First-principles data

Zn4PdBa2Ge3 in P-4m2, No. 115
functional: r2SCAN meta-GGA
imaginary part of the dielectric constant due to interband transitions at 0.5 eV: 35
imaginary part of the dielectric constant due to interband transitions at 0.75 eV: 20
imaginary part of the dielectric constant due to interband transitions at 1 eV: 20
imaginary part of the dielectric constant due to interband transitions at 1.25 eV: 23
imaginary part of the dielectric constant due to interband transitions at 1.5 eV: 16
imaginary part of the dielectric constant due to interband transitions at 2 eV: 21

Rh4LaBa in F-43m, No. 216
functional: r2SCAN meta-GGA
imaginary part of the dielectric constant due to interband transitions at 3 eV: 17
imaginary part of the dielectric constant due to interband transitions at 5 eV: 8.7